Eu₃Bi₂ (space group P-3m1, trigonal) was studied in HSE12s (remark: doubtful), where its calculated energy gap equals 0.35 eV.
Within OFR2, LiCaRuGa₃ (space group R3m, rhombohedral) (+1.5% biaxial strain in the (0001) plane) is found to have a calculated energy gap of 0.00 eV.
Within GW (G0W0 from r2SCAN), ZnAl₂SiN₄ (space group Pm, monoclinic) is found to have a calculated energy gap of 4.36 eV.
Within DD-RSH-CAM, BaCa₃Se₄ (space group P4/mmm, tetragonal) (at 6 GPa) is found to have a calculated energy gap of 3.13 eV.